Task: estimate the r²SCAN+SOC result for NbTaMo$_{4}$ (space group P3m1, #156).
Answer: atomic volume 16.3 A^3/atom

Task: estimate the Stillinger-Weber (force field) result for CdHgSTe (space group R3m, #160) (biaxially strained by -1.2% in the (10-10) plane) (remark: without LO-TO splitting).
Answer: highest phonon wavenumber at q = 0 (without LO–TO splitting) 353 cm^-1

Q: What does PET-OMat-S (machine-learned potential) give for LuCoSi (space group P4/nmm)?
A: The atomic volume is 16.5 A^3/atom.

Q: What does GFN1-xTB (tight binding) give for GaAl$_{2}$P$_{2}$As (space group P3m1, #156) (biaxially strained by +1.5% in the (0001) plane)?
A: The energy difference ΔE with respect to the unstrained lattice is 4.050 meV per atom and the ⟨σ$_{∥}$⟩ (tension positive) is 1.978 GPa.

Task: estimate the DFT-PBEsol result for RbCu$_{3}$OSe (space group P3m1, #156).
Answer: lowest zone-centre optic mode frequency (negative when imaginary) 59.13 cm^-1

Task: estimate the DFT (LDA) result for cubic perovskite BaNbO3 (space group Pm-3m).
Answer: electronic DOS in a window of about ±0.2 eV centered on the Fermi energy 0.236 states/eV per atom

Q: What does vdW-DF-cx give for wurtzite-derived Mg$_{2}$PN$_{3}$ (remark: doubtful: it includes the strain energy of another functional's geometry)?
A: The ΔE$_{f}$ is -1.17 eV per atom.

Task: estimate the DFT-PBEsol result for zinc-blende ZnO (under +2.25% shear between [001] and [110]).
Answer: computed lowest direct bandgap 0.556 eV
Measurements on unstrained ZnO (zinc blende, F-43m) find a band gap of 3.27 eV.

Task: estimate the DFT-PBEsol result for CsIrO2 (space group R-3m).
Answer: lowest zone-centre optic mode frequency (negative when imaginary) 72.50 cm^-1, mean clamped-ion dielectric constant 7.673, n$_{∞}$ (orientational average) 2.770 and birefringence (n$_{e}$ − n$_{o}$) -0.501

Task: estimate the DFT-PBEsol result for Ba$_{2}$PdH$_{4}$ (space group I4/mmm, #139).
Answer: atomic volume 16.8 A^3/atom

Q: What does DFT-r2SCAN give for V$_{2}$PtS$_{4}$Se$_{2}$ (space group C2/m, #12) (remark: doubtful: it includes the strain energy of another functional's geometry)?
A: The ΔE$_{f}$ is -0.79 eV per atom.

Q: What does DFT-r2SCAN give for LiBSe$_{2}$ (space group I-42d, #122)?
A: The computed energy band gap is 2.43 eV.

Task: estimate the SevenNet-0 (machine-learned potential) result for GaB$_{2}$N$_{2}$P (space group I-4m2, #119) (biaxially strained by -1.5% in the (110) plane) (remark: doubtful: it relaxed to a cell whose proportions differ from the given one's by over 8%).
Answer: atomic volume 9.4 A^3/atom

Task: estimate the DFT (LDA) result for CsZn4BiAs2 (space group P4/mmm) (remark: without LO-TO splitting).
Answer: highest phonon wavenumber at q = 0 (without LO–TO splitting) 215 cm^-1

Q: What does PET-OMAD-S (machine-learned potential) give for Lu$_{2}$ZnSb (space group Amm2, #38) (remark: without LO-TO splitting)?
A: The highest phonon wavenumber at q = 0 (without LO–TO splitting) is 171 cm^-1.

Q: What does DFT-r2SCAN give for LiAlC2O6 (space group R-3)?
A: The density is 2.965 g cm⁻³, the ⟨d$_{NN}$⟩ is 1.437 Å, the lattice parameter a is 4.527 Å, the unit cell dimension c is 14.57 Å and the average distance from the Li site to its 6 nearest neighbors is 2.174 Å.

Q: What does DFT (LDA) give for SnGe$_{3}$C$_{2}$ (space group P3m1, #156) (at 7.5 gigapascals)?
A: The lowest zone-centre optic mode frequency (negative when imaginary) is 66.66 cm^-1.

Task: estimate the DFT-PBEsol result for tetragonal SrC2 (space group I4/mmm) (+1% biaxial strain in the (100) plane, other dimensions held).
Answer: computed energy band gap 1.47 eV

Task: estimate the DFT-r2SCAN result for Ta$_{4}$NiIr$_{7}$ (space group C2/m, #12) ((001) plane strained biaxially by +2%, remaining dimensions unchanged).
Answer: ⟨d$_{NN}$⟩ 2.724 Å, d$_{min}$(Ni–first shell) 2.721 Å and longest Ni–neighbour distance in the first coordination sphere 2.792 Å

Task: estimate the r²SCAN+D3(BJ)-ATM result for SrCl$_{4}$ (space group P-1, #2).
Answer: ΔE$_{f}$ -1.76 eV per atom

Q: What does DFT-r2SCAN give for InCuSnS$_{3}$ (space group P2$_{1}$/m, #11) (remark: doubtful)?
A: The total (electronic + ionic) dielectric constant is 34.5.

Q: What does AM05 give for CdSbS$_{2}$Br (space group C2/m, #12)?
A: The computed energy band gap is 1.57 eV.

Task: estimate the DFT-PBEsol result for In6Si5 (space group R-3c).
Answer: VRH shear modulus G 33.61 GPa, Young's modulus E in the Hill approximation 85.37 GPa, c$_{11}$ 103.1 GPa, c$_{12}$ 39.24 GPa, c$_{13}$ 38.05 GPa and c$_{33}$ 121.0 GPa

Q: What does BEEF-vdW give for Heusler Ni$_{2}$MgSb (remark: without LO-TO splitting)?
A: The highest phonon wavenumber at q = 0 (without LO–TO splitting) is 268 cm^-1.